{"compound": "CdCaAsH", "space_group": "P63mc", "method": "PBEsol", "E_form [eV atom⁻¹]": -0.59}
{"compound": "AgCuTi4Zr2N2", "space_group": "I4/mmm", "method": "r2SCAN+D3(BJ)+SOC", "E_form [eV atom⁻¹]": -0.87}